| compound | system | theory | remark | result |
|---|---|---|---|---|
| an O vacancy with added F near the interface of HfO2/SiO2 on Si0.75Ge0.25(001) strained to Si | 0.1 Å into the amorphous SiO2 from interface 1, the upper (001) face of Si0.75Ge0.25 against SiO2 | r2SCAN | one site in one model; the same calculation in HSE06 missed its lab check | thermodynamic charge-state transition energy (+1/-1) from the valence band top of Si0.75Ge0.25 0.28 eV |
| Si monovacancy in the vicinity of the Si0.75Ge0.25(001)/SiO2 interface with Si0.75Ge0.25 biaxially strained to the Si lattice parameter | 3.3 Å into the Si0.75Ge0.25 from interface 2, at a site bonded to 1 Ge + 3 Si | r2SCAN | one site in one model; one charge is only metastable; the defect moves or rebonds away from this site; a nearby site is lower; a lower state of another sort isn't counted; the same calculation in HSE06 missed its lab check | thermodynamic charge-state transition energy (0/-1) from the valence band top of Si0.75Ge0.25 -0.32 eV |
| V_Si near the interface of Si0.75Ge0.25 grown pseudomorphically on Si(001) | 0.7 Å into the Si0.75Ge0.25 from interface 1, at a site bonded to 1 Ge + 3 Si | TASK | one site in one model; one charge is only metastable; the same calculation in HSE06 missed its lab check | thermodynamic charge-state transition energy (+2/+1) from the valence band top of Si0.75Ge0.25 -0.33 eV; thermodynamic charge-state transition energy (+1/0) from the valence band top of Si0.75Ge0.25 -0.27 eV |